sulfur mononitride (NS) (P2₁/c, no. 14) by HSE06+BSE (remark: doubtful: a label or description may not fit the structure that was computed) → binding energy of the lowest zero-momentum exciton 1.726 eV
MoLi₃O₃F₃ (R3, no. 146), at 3 GPa by HSE06+BSE → binding energy of the lowest zero-momentum exciton 2.881 eV, lowest bright exciton energy 4.159 eV, real part of the complex refractive index at 589 nm with excitonic effects 1.816
AlLaCl₆ (Fm-3m, no. 225) by G0W0+BSE (remark: doubtful) → binding energy of the lowest zero-momentum exciton 1.555 eV, lowest bright exciton energy 6.127 eV, real part of the complex refractive index at 589 nm with excitonic effects 1.629
chlorine trifluoride (ClF₃) (Cmc2₁, no. 36) by HSE06+BSE → binding energy of the lowest zero-momentum exciton 3.463 eV, lowest bright exciton energy 3.186 eV
MgSiO3 post-perovskite (Cmcm) by HSE06+BSE → binding energy of the lowest zero-momentum exciton 0.588 eV, lowest bright exciton energy 6.450 eV, real part of the complex refractive index at 589 nm with excitonic effects 1.775 [observed: MgSiO3 (clinoenstatite): refractive index 1.654 (at 589 nm, single listed index)]
hafnium silicate (HfSiO₄) (I-4m2, no. 119) by HSE06+BSE → binding energy of the lowest zero-momentum exciton 1.201 eV, real part of the complex refractive index at 589 nm with excitonic effects 1.589
BaB₂HfO₆ (R-3, no. 148), -1% uniaxial strain along [11-20] by HSE06+BSE → binding energy of the lowest zero-momentum exciton 1.055 eV, lowest bright exciton energy 6.082 eV, real part of the complex refractive index at 589 nm with excitonic effects 1.879
HfN₂O₆F₂ (P-3m1, no. 164) by HSE06+BSE → binding energy of the lowest zero-momentum exciton 1.266 eV, lowest bright exciton energy 4.025 eV, real part of the complex refractive index at 589 nm with excitonic effects 1.832
SiF4 (I-43m) by HSE06+BSE → binding energy of the lowest zero-momentum exciton 3.701 eV, lowest bright exciton energy 8.155 eV, real part of the complex refractive index at 589 nm with excitonic effects 1.338
SnHfPb₂O₆ (R3, no. 146) by HSE06+BSE → binding energy of the lowest zero-momentum exciton 0.604 eV, lowest bright exciton energy 3.890 eV, real part of the complex refractive index at 589 nm with excitonic effects 2.257
NaZnAsO4 (I-4), +1% uniaxial strain along [100] by HSE06+BSE → binding energy of the lowest zero-momentum exciton 0.729 eV, lowest bright exciton energy 4.491 eV, real part of the complex refractive index at 589 nm with excitonic effects 1.781
K₂SiCl₆ (Fm-3m, no. 225) by HSE06+BSE → binding energy of the lowest zero-momentum exciton 1.358 eV, real part of the complex refractive index at 589 nm with excitonic effects 1.826
barium aluminum tantalate (Ba₂AlTaO₆) (Fm-3m, no. 225), on the lattice of Sr2AlTaO6 by G0W0+BSE → binding energy of the lowest zero-momentum exciton 0.885 eV, real part of the complex refractive index at 589 nm with excitonic effects 2.115
AgCs2AlF6 (Fm-3m) by HSE06+BSE → binding energy of the lowest zero-momentum exciton 2.684 eV, real part of the complex refractive index at 589 nm with excitonic effects 1.605
CaF2 (Fm-3m) by HSE06+BSE → binding energy of the lowest zero-momentum exciton 1.221 eV, real part of the complex refractive index at 589 nm with excitonic effects 1.531 [observed: exciton binding energy 1 eV (single crystal, from exciton peak to conduction band bottom, spectra accuracy about 0.6 eV, X-ray emission/quantum yield spectra), refractive index 1.434 (average index)]
AlLaBr₆ (Fm-3m, no. 225) by G0W0+BSE (remark: doubtful) → binding energy of the lowest zero-momentum exciton 0.776 eV, real part of the complex refractive index at 589 nm with excitonic effects 1.798